[LAK on r2SCAN geometries] amorphous In-Zn oxide (In:Zn = 1:3), Zn atom (bonded to 4 O; 2.74 Å from the defect) at interstitial H (charge +1; as a hydroxyl; nearest metals Zn at 2.1 Å, Zn at 2.4 Å, In at 2.6 Å, In at 2.7 Å and Zn at 2.7 Å) (remark: such values missed their lab check; a learned potential made the glass; includes a lasting rearrangement of the glass): nuclear quadrupole coupling constant C_Q of ⁶⁷Zn = 25.0 MHz
[LAK on r2SCAN geometries] amorphous In-Ga-Zn oxide (In:Ga:Zn = 5:1:3), O atom (bonded to 2 In and 1 Ga; 2.48 Å from the defect) at interstitial H (charge -1; as H on metal; nearest metals In at 2.0 Å, In at 2.0 Å, Zn at 2.4 Å, Zn at 2.8 Å and In at 3.6 Å) (remark: such values missed their lab check; a learned potential made the glass; usually not the lowest form at this charge): ¹⁷O NMR quadrupolar coupling parameter C_Q = 3.38 MHz
[DFT-HSE06] sapphire (Al₂O₃), interstitial N, charge +2, spin 1/2, about C1 symmetry, nucleus: O with 1 N at 1.33 Å and 3 Al at 1.90 to 2.13 Å, 1.33 Å from the atom with the most spin (remark: a lower, rearranged state exists): net p-electron spin within the atom's projector augmented-wave sphere = 0.073 electrons
[DFT-r2SCAN] amorphous InGaZnO4 of low density (5.53 g/cm³), O atom (bonded to 1 In and 2 Ga; 2.89 Å from the defect) at an O vacancy holding one H (charge -1; as H on metal; the missing O was bonded to 1 In, 1 Ga and 1 Zn; nearest metals Ga at 1.8 Å, Zn at 1.9 Å, In at 2.6 Å, Ga at 2.8 Å and Ga at 3.4 Å) (remark: not checked against measurements; a learned potential made the glass; metals trap two of the electrons, and in HSE06 such forms are almost never as stable as charge +1; without the cell's charged background, about 0.2 eV higher per unit of positive charge; with the core hole its sign may differ): initial-state O 1s core-level shift (CLS) from the mean O binding energy in the defect-free film = 0.96 eV, ΔEB(O 1s, initial state) with respect to the same site in the defect-free cell = 0.11 eV
[r2SCAN+rVV10] amorphous HfO2 with 6.7 OH per nm², after adsorbing 3.3 HCl per nm², removal of one surface atom as H2O(g), 1.20 nm² cell (remark: not checked against measurements; a rebuilt layer, which a real surface needn't reach; an upper bound; one patch of a glass that a learned potential made): energy cost of removal at the easiest site found, with any ligands abstracted from the surface = 1.04 eV
[DFT-r2SCAN] MoSi₂ [I4/mmm, #139], interstitial Au (remark: not checked against measurements; may not be converged with the cell's size): Au defect formation energy (reference: elemental bulk Au) = 5.92 eV
[LC-ωPBE-D3(BJ)/SMD//B3LYP-D4] HF₂⁻-mediated Si–N bond scission in the SiCN model cluster Si(NH₂)₃-NHCH₃ in water, 3 further explicit waters, etchant at 1 mol/L, associative path (remark: this method missed its lab check; the change with temperature is unreliable; ωB97M-V's Si-N barriers are far below those from measured etch rates): log10 of the Eyring rate constant per bond (s⁻¹) at 80 °C and 1 M etchant = 6.6
[rev-vdW-DF2 on r2SCAN+rVV10 geometries] carbon-doped oxide (SiCOH) with one CH3 per Si (amorphous Si₂₂C₂₂O₃₃H₆₆ model), reaction Si-CH3 + NH3 → Si-NH2 + CH4 of one molecule with one Si-CH3 bond, mean over 3 typical bonds (remark: the same calculation in r2SCAN+rVV10 missed its lab check on reaction energies; the glass is a bond-switching model): ΔEr (free gas + empty glass → reacted glass + free gaseous byproduct, < 0 if favorable) = -0.63 eV
[transition-state theory on ωB97M-V//r2SCAN+rVV10] a-Si₃N₄ with 4.3 NH₂/nm² and 4.3 NH/nm², reaction N-H* + Hf(OtBu)4 → N-Hf(OtBu)3* + tBuOH (Hf(OtBu)4 = tetrakis(tert-butoxo)hafnium) at a full inhibitor layer of acetic acid (bound by AcOH + NH2* → C2H3O2* + NH3; 4.3 per nm²), less one molecule per cell,, 1.16 nm² cell, gas at 10 Pa (remark: not checked against measurements; crowded by its periodic images; its edge-sharing tetrahedra may be unusually reactive; one patch of a glass that a learned potential made; the slab has a lower form; with estimated vibrations): Arrhenius parameter Ea for the rate constant from the adsorbed state at 250 °C = 2.15 eV, log10 of the rate constant from the adsorbed state in s⁻¹ at 250 °C = -7.6
[r2SCAN+rVV10] compacted SiO₂ glass, one N2 molecule, at one cell's lowest site, centred 2.47 Å from the nearest atom of the undisturbed glass, closest contact N to O 2.67 Å, at rest (remark: the glass is a bond-switching model): net charge of the molecule from Bader analysis = -0.03 e, molecular bond length = 1.112 Å, maximum displacement d_max of any glass atom = 0.24 Å, strain energy E_strain of the host glass = 0.12 eV
[r2SCAN on PBEsol geometries] Al₃Nb [I4/mmm, #139], randomly distributed O interstitials, D022 structure, 12.0 per 100 lattice sites: N(EF) = 0.13 states/(eV atom)
[scalar-relativistic LDA] Al–Sc pair (neutral atoms, isolated), lowest electronic state found, classical scattering by the repulsive part of the potential, by centre-of-mass energy (remark: not checked against measurements): momentum-transport cross section for collisions at 100 eV = 3.20 Å², momentum-transport cross section for collisions at 300 eV = 1.73 Å², momentum-transport cross section for collisions at 1000 eV = 0.755 Å², momentum-transport cross section for collisions at 3000 eV = 0.332 Å²